Calculated properties

[PBEsol (partly with r2SCAN force constants) + T-matrix] zinc blende BP, F dopant on a P site, charge +1, 1 unpaired electron, F relaxed off the site (remark: not checked against measurements; leaves out scattering by the defect's spin or reorientation; from a small supercell, whose images affect the defect strongly): resonant phonon-scattering frequency = 4.2 THz
[HSE06 (partly with r2SCAN force constants) + T-matrix] zinc blende InAs, Sc dopant on an In site, neutral (remark: not checked against measurements): resonant phonon-scattering frequency = 2.5 THz
[HSE06 (partly with r2SCAN force constants) + T-matrix] α-Ge, interstitial B atom, charge +1 (remark: not checked against measurements; from a small supercell, whose images affect the defect strongly): resonant phonon-scattering frequency = 4.1 THz
[HSE06 (partly with r2SCAN force constants) + T-matrix] wurtzite BeO, B dopant on a Be site, charge -1, B relaxed off the site (remark: not checked against measurements; the defect's scattering is probably a little low; a weak resonance can come from the cell's size): resonant phonon-scattering frequency = 5.2 THz
[HSE06 (partly with r2SCAN force constants) + T-matrix] diamond cubic Si in Fd-3m, Mo on Si's site, neutral, 2 unpaired electrons (remark: not checked against measurements; leaves out scattering by the defect's spin or reorientation; from a small supercell, whose images affect the defect strongly): resonant phonon-scattering frequency = 2.4 THz
[HSE06 (partly with r2SCAN force constants) + T-matrix] BN in F-43m, cubic, Al dopant on a B site, neutral (remark: not checked against measurements): resonant phonon-scattering frequency = 11 THz
[HSE06 (partly with r2SCAN force constants) + T-matrix] periclase (MgO), Zn dopant on a Mg site, neutral (remark: not checked against measurements): resonant phonon-scattering frequency = 5.0 THz
[PBEsol (partly with r2SCAN force constants) + T-matrix] 4H-SiC in P63mc, Sn on C's site, 4H polytype, hexagonal (h) C site, neutral (remark: not checked against measurements; from a small supercell, whose images affect the defect strongly): resonant phonon-scattering frequency = 3.6 THz
[r2SCAN + T-matrix] zinc blende InP, Nb dopant on an In site, charge +2 (remark: not checked against measurements; the defect's scattering is probably a little low; a weak resonance can come from the cell's size): resonant phonon-scattering frequency = 2.9 THz
[r2SCAN + T-matrix] zinc blende GeSi, N dopant on a Ge site, ordered model, charge -1, N relaxed off the site (remark: not checked against measurements; the real, disordered material conducts heat much less well; its structure depends on the supercell's size): resonant phonon-scattering frequency = 1.8 THz
[r2SCAN + T-matrix] wurtzite GaN, Rh dopant on a Ga site, charge +2 (remark: not checked against measurements; the defect's scattering is probably a little low; a weak resonance can come from the cell's size): resonant phonon-scattering frequency = 3.4 THz
[r2SCAN + T-matrix] beta-Ga2O3 in C2/m, monoclinic, vacancy on the O sublattice, threefold (two octahedral Ga neighbors) O site, charge +2 (remark: not checked against measurements; the defect's scattering is probably a little low; a weak resonance can come from the cell's size; a lower structure may have been missed; this charge state may not be the stable one): resonant phonon-scattering frequency = 2.0 THz